Calculated properties

| Compound | Case | Method | Remark | Isotropic hyperfine constant a_iso of ¹³⁹La [MHz] | Lanthanum-139 axial hyperfine parameter b (with A∥ = a + 2b) [MHz] |
|---|---|---|---|---|---|
| A-La2O3 | complex formed by a F-on-O substitution and a Sr-on-La substitution, charge +1, spin 1/2, on the O site with 6 La at a mean 2.73 Å, about C1 symmetry, nucleus: La with 7 O at 2.31 to 2.83 Å, 2.83 Å from the atom with the most spin | DD-PBE0 on HSE06 geometries | a lower, rearranged state exists; the isotropic part lacks core polarization | -21.3 | 4.19 |